First-principles data

Task: estimate the r2SCAN+rVV10 result for the polar orthorhombic ZrO₂ (Pca2_1) (011) surface (polar axis c, with water at a chemical potential of -1.5 eV from a free molecule's energy at 0 K, lowest termination found, mean of both sides, with H⁺ taken off on the polarization's positive face and H⁺ added on its negative one) (remark: this method missed its lab check).
Answer: surface energy 1.62 J/m²

Q: What does r2SCAN+rVV10 give for the (101) surface of tetragonal (P42/nmc) Hf0.5Zr0.5O2 (indexed on the primitive cell, with water at a chemical potential of -1.5 eV from a free molecule's energy at 0 K, lowest termination found) (remark: this method missed its lab check)?
A: The surface energy is 1.40 J/m².

Task: estimate the r2SCAN+rVV10 result for the m-HfO₂(111) surface (P21/c phase) (with water at a chemical potential of -1.5 eV from a free molecule's energy at 0 K, lowest termination found) (remark: this method missed its lab check).
Answer: surface energy 1.51 J/m²